Computed values

| Crystal | Symmetry | System | Theory | Mean outward relaxation of the nearest neighbours around the defect [Å] | Displacement d$_{max}$ of the most displaced host atom [Å] |
|---|---|---|---|---|---|
| Ba$_{2}$UMnO$_{6}$ | Fm-3m, no. 225 | neutral antisite U on the Mn sublattice (UMn), 40-atom cell | DFT (PBEsol) | -0.030 | 0.139 |
| PtBi$_{2}$Se | R-3m, no. 166 | neutral vacancy on the Bi sublattice (VBi), 28-atom cell | DFT (r2SCAN) | 0.039 | 0.079 |
| Sn$_{2}$SiGe$_{3}$ | P1, no. 1 | neutral vacancy on the Si sublattice (VSi) (next to 2 Ge and 2 Sn), 24-atom cell | DFT (r2SCAN) | -0.328 | 0.440 |
| Ti$_{2}$NbPd$_{9}$ | P4/mmm, no. 123 | neutral vacancy on the Nb sublattice (VNb), 48-atom cell | DFT (r2SCAN) | 0.009 | 0.115 |